{"compound": "V3Cr2B6(101)", "space_group": "Cmmm", "system": "spin-restricted", "method": "r2SCAN", "electron work function [eV]": 4.81}
{"compound": "Ca2Pd3Cu(10-11)", "space_group": "R-3m", "method": "r2SCAN", "electron work function [eV]": 2.89}
{"compound": "SrZnSn2", "space_group": "P21/m", "system": "(100) surface", "method": "r2SCAN", "electron work function [eV]": 3.16}
{"compound": "Ag3Sb(012)", "space_group": "Pmmn", "method": "r2SCAN", "electron work function [eV]": 4.24}
{"compound": "Zr5Al3N(11-22)", "space_group": "P6_3/mcm", "method": "r2SCAN", "electron work function [eV]": 3.57}
{"compound": "Hf2MoSi2", "space_group": "P4/mbm", "system": "(211) surface", "method": "r2SCAN", "electron work function [eV]": 4.13}
{"compound": "Pd4Au4Cd(301)", "space_group": "I4/mmm", "method": "r2SCAN", "electron work function [eV]": 5.04}
{"compound": "FeCoB(101)", "space_group": "Fmmm", "method": "r2SCAN", "electron work function [eV]": 4.40}
{"compound": "Co9S8", "space_group": "Fm-3m", "system": "(111) surface", "method": "r2SCAN", "electron work function [eV]": 4.08}
{"compound": "Zr2CuGe4(151)", "space_group": "Cmcm", "method": "r2SCAN", "electron work function [eV]": 4.30}
{"compound": "PaZn3(10-10)", "space_group": "P6_3/mmc", "method": "r2SCAN", "electron work function [eV]": 4.17}
{"compound": "LaAg2Bi2", "space_group": "Cmcm", "system": "(151) surface", "method": "r2SCAN+rVV10", "electron work function [eV]": 4.12}
{"compound": "Ni2Rh7(2-1-11)", "space_group": "P-31m", "method": "r2SCAN", "electron work function [eV]": 5.04}
{"compound": "Ti2In(10-12)", "space_group": "P-3m1", "method": "r2SCAN", "electron work function [eV]": 4.18}
{"compound": "Pt5AgSi", "space_group": "P4/mmm", "system": "(112) surface", "method": "r2SCAN", "electron work function [eV]": 5.33}
{"compound": "MnFe4Ga(11-21)", "space_group": "P-3m1", "method": "r2SCAN", "electron work function [eV]": 4.13}